When Cd on Ge's site in diamond-cubic Ge [Fd-3m] (at the measured lattice, charge 0, spin 1, about C3v symmetry, nucleus: Ge with 4 Ge at 2.44 to 2.46 Å, 2.44 Å from the atom with the most spin, mean of 6 alike) is calculated with DFT-HSE06 (remark: probably depends on the cell's size; sensitive to the k-mesh; the isotropic part lacks core polarization), the ⁷³Ge principal hyperfine coupling constant of smallest magnitude is 1.09 MHz, the ⁷³Ge principal hyperfine coupling constant of intermediate magnitude is 1.46 MHz and the largest-magnitude principal value of the ⁷³Ge hyperfine tensor is -1.71 MHz.